According to one-shot HSE06 on r2SCAN+rVV10 orbitals and geometries, an unsupported 4-cation-layer (100) slab cleaved from ferroelectric o-Hf0.5Zr0.5O2 (Pca21) (polar axis c, Hf and Zr in alternate planes, in-plane lattice relaxed, with areas as cut, bare, faces named by its polarization as cut) (remark: not checked against measurements) has an energy of the parent bulk crystal relative to the bulk monoclinic (P21/c) phase of 66.1 meV per cation.
At the HSE06 on r2SCAN+rVV10 geometries level, a free-standing (001) film of 6 cation layers cut from tetragonal (P42/nmc) HfO2 (indexed on a 3.6 × 3.6 × 5.2 Å cell, with 3 H2O taken up on each face per 25 Å² cell) (remark: not checked against measurements) shows an energy of the parent bulk crystal relative to the bulk monoclinic (P21/c) phase of 154.7 meV per cation.
At the r2SCAN on r2SCAN+rVV10 geometries level, an unsupported 8-cation-layer (101) slab cleaved from ferroelectric o-ZrO2 (Pca21) (polar axis c, with 3 NH3 taken up on each face per 37 Å² cell) (remark: not checked against measurements) shows an energy of the parent bulk crystal relative to the bulk monoclinic (P21/c) phase of 50.0 meV per cation.